DFT results

Formula; Space group; System; Theory; Remark; Result
monoclinic intermetallic Mo5Ag3; C2/m, #12; -; PBEsol; -; volume 15.8 Å³/atom
triclinic C8H16N2O8S2; P-1, #2; at 6 gigapascals; r²SCAN+D3(BJ); -; lowest optical phonon at the zone centre (negative if imaginary) 62.25 cm⁻¹
tetragonal Li2I3BrF2; I4mm, #107; -; HSE06; -; calculated smallest direct gap 1.007 eV
hexagonal intermetallic UAu2; P6/mmm, #191; -; r2SCAN; "not the ground state; doubtful: it relaxed to a cell whose proportions differ from the given one's by over 8%"; net moment 0.80 μB/atom
tetragonal LiO4Cl; P42/nmc, #137; -; PBEsol; doubtful; hole mass (harmonic mean over directions) 2.586 m_e
monoclinic Ti2MoSiGe5; C2, #5; -; r2SCAN; -; mean distance from the Mo site to its 10 nearest neighbours 2.737 Å
monoclinic CoTi2S4 (cobalt titanium sulfide); C2/m, #12; at 6 gigapascals; WC; -; density of states within about 0.2 eV of the Fermi level 0.570 states/eV per atom
CsRbZnH4; Cmcm; -; HSE06; -; calculated band gap 2.51 eV